formula & space group & system & method & remark & result \\
\hline
(0001) face of beta-Si$_3$N$_4$ carrying 6.0 NH$_2$ sites and 6.0 NH sites per nm² & - & loss peak (mostly the bend of NH bonded to two Si) in the infrared difference spectrum (after less before, reacting groups only, field normal to the surface, 20 cm-1 line width) of the step N-H* + N-HfCl3* → (N)2HfCl2* + HCl (earlier: HfCl4 binds at N-H and loses Cl as HCl), 1.5 nm² cell & r²SCAN+rVV10 & not checked against measurements; the product may have lower forms & infrared intensity lost (per cell, as that of one line of the same height) 5.8 km/mol \\
molybdenum disilicide (MoSi$_2$) & P6$_2$22 & C40 structure, in shear on (0001) along [-12-10], other stresses relaxed & r²SCAN & treated as a metal, though r2SCAN gives it a small gap & true shear stress (at 1.4% shear strain) 2.19 GPa; true shear stress (at 3.5% shear strain) 5.46 GPa; true shear stress (at 7% shear strain) 10.8 GPa; true shear stress (at 10.5% shear strain) 15.9 GPa; true shear stress (at 14% shear strain) 20.5 GPa; true shear stress (at 17.5% shear strain) 24.5 GPa \\
zirconium silicate (ZrSiO$_4$) & I4$_1$/amd & pair made of O-site Cl and an O-site vacancy, in the lowest form on its migration path & HSE06 & not checked against measurements & lowest principal value of the elastic dipole (positive if it expands the crystal) (charge +1, Fermi level at the valence band top) -2.4 eV; middle principal value of the elastic dipole (positive if it expands the crystal) (charge +1, Fermi level at the valence band top) 5.4 eV; highest principal value of the elastic dipole (positive if it expands the crystal) (charge +1, Fermi level at the valence band top) 21.9 eV \\
cation-codoped polar orthorhombic ZrO$_2$ containing Ca (6.25% of cation sites) and Nb (12.5% of cation sites) & - & stress-free, one quasi-random Zr26Nb4Ca2O64 cell, single domain, axis 1 the long one and 3 along the polarization as counted from fluorite & r²SCAN+rVV10 & not checked against measurements & elastic constant C11 329 GPa; elastic constant C22 368 GPa; elastic constant C33 368 GPa; elastic constant C23 125 GPa; elastic constant C13 105 GPa; elastic constant C12 127 GPa \\
gas-phase oxidative addition IrCp(CO) + Cl2 → IrCpCl2(CO) & - & - & collision theory for hard spheres 5 Å across & not checked against measurements; no saddle was found, and the real rate may be far lower; needs a change of spin, so may be far slower; may be far slower at low pressure & log10 of an upper bound on the rate constant in cm³ molecule⁻¹ s⁻¹ (100 °C, singlet path, high-pressure limit) -9.5; log10 of an upper bound on the rate constant in cm³ molecule⁻¹ s⁻¹ (200 °C, singlet path, high-pressure limit) -9.5; log10 of an upper bound on the rate constant in cm³ molecule⁻¹ s⁻¹ (300 °C, singlet path, high-pressure limit) -9.4; log10 of an upper bound on the rate constant in cm³ molecule⁻¹ s⁻¹ (400 °C, singlet path, high-pressure limit) -9.4 \\
fluorinated (-111)-oriented slab of monoclinic ZrO$_2$ with 18.0 × 10¹⁴ fluorine atoms per cm² & - & reaction Zr* + 4 F* + 4 HBr(g) → Zr vacancy + ZrBr4(g) + 4 HF(g) at a top Zr atom (originally bonded to 6 F; already out on the surface, 6.4 Å from its lattice site), in a rebuilt form of the surface, 1.33 nm² cell & rev-vdW-DF2//r²SCAN+rVV10 & r2SCAN+rVV10 missed its lab check on which materials etch; the surface has many rebuilt forms, and lower ones may exist; the surface is metastable, as it has a lower form & overall reaction energy per atom removed 2.86 eV \\
GaN(0001) with three F for every four top Ga atoms and adsorbed CF$_2$ & - & coverage 0.95 per nm², intact & r²SCAN+rVV10 & not checked against measurements; the slab has an unscreened polarization field; a bond of the surface opens & adsorption energy (negative if bound) -2.28 eV \\
amorphous InGaO_x (In/Ga = 1/5) & - & O atom (of a hydroxyl; neighbours Ga at 2.00 Å (which has 5 O), In at 2.17 Å (6 O), In at 2.43 Å (5 O); H at 0.981 Å; 0.98 Å from the defect) at an O vacancy holding two H (charge +2; as one H on metal and a hydroxyl; the missing O was bonded to 3 Ga; nearest metals Ga at 1.9 Å, Ga at 2.2 Å, Ga at 2.3 Å, In at 3.5 Å and Ga at 3.7 Å) & r²SCAN & not checked against measurements; a learned potential made the glass; without the cell's charged background, about 0.2 eV higher per unit of positive charge; with the core hole its sign may differ & initial-state O 1s binding-energy shift (relative to its element's mean in the defect-free film) 0.95 eV; initial-state O 1s binding-energy shift (relative to the same atom without the defect) 1.87 eV \\
gas-phase ligand exchange PtH(MeCp)(CH3)2 + SiH4 → PtH2(MeCp)(CH3) + SiH3CH3 & - & - & ωB97X-D3(BJ) & - & Pt-C distance (reacting bond in the first reactant) 2.06 Å; Pt-C Mayer bond order (reacting bond in the first reactant) 0.92; Hirshfeld charge on the Pt in the first reactant 0.41 e; Si-H distance (reacting bond in the second reactant) 1.48 Å; Si-H Mayer bond order (reacting bond in the second reactant) 0.96; Hirshfeld charge on the Si in the second reactant 0.29 e \\
molybdenum monocarbide (MoC) & P-6m2 & vacancy-mediated Fe diffusion, on Mo's site, paired with a vacancy of Mo, rich limits set by the pure elements or spontaneous vacancies, ignoring other compounds & optB86b-vdW on r²SCAN geometries & the same calculation in r2SCAN missed its lab check; diffusion in real samples may be far faster & activation energy of diffusion with equilibrium vacancies (Mo-rich) 9.06 eV; activation energy of diffusion with equilibrium vacancies (C-rich) 8.61 eV \\
the reaction Al(CH3)2Cl2* → Al(CH3)Cl2* + CH3* on Al/Ru-terminated RuAl(110) & - & - & harmonic transition-state theory on RPBE//rev-vdW-DF2 & further bonds break past the saddle & log10 of the backward rate constant in s⁻¹ (300 °C, per site at unit coverages) 7.0 \\
copper dialuminide (CuAl$_2$) & I4/mcm & antimony atoms randomly occupying aluminum lattice sites, 2.9 per 100 lattice sites, or 4% of the Al sites, atoms at rest, averaged over directions & LDA + Kubo-Greenwood on PBEsol geometries & - & residual resistivity 5.4 μΩ cm; residual resistivity per defect concentration 1.9 μΩ cm per % of sites \\